{"formula": "reaction Ru(EtCp)2* → Ru(cyclo[C(CHCH3)CHCHCHCH])(EtCp)* + H* on Ru(0001) precovered with 3.8 CO per nm²", "case": "surface cell area 1.59 nm²", "xc": "RPBE//rev-vdW-DF2", "remark": "the reactant is unbound in this method, so this means little", "E_TS − E_IS, with the adsorbed reactant as initial state [eV]": 0.79}
{"formula": "Si(111) surface terminated by one H per top-layer Si, after replacement of 5.2 per nm² of the H by F", "case": "one impact of a neutral 50 eV Ar atom, incidence normal to the surface, impact site 0.1 Å from the uppermost Si atom, passing 0.10 Å from H sitting 1.5 Å above the top and 0.10 Å from Si sitting at the top, target at 0 K, depths relative to the host's topmost atom, positive down", "xc": "r2SCAN molecular dynamics", "remark": "one trajectory, not a mean", "kinetic energy (KE) of the bombarding particle after 23.8 fs [eV]": 21.78, "kinetic energy (KE) of the bombarding particle after 31.4 fs [eV]": 7.51, "kinetic energy (KE) of the bombarding particle after 107 fs [eV]": 0.40, "kinetic energy (KE) of the bombarding particle after 224 fs [eV]": 0.88, "kinetic energy (KE) of the bombarding particle after 290 fs [eV]": 2.14, "kinetic energy (KE) of the bombarding particle after 345.5 fs [eV]": 2.33}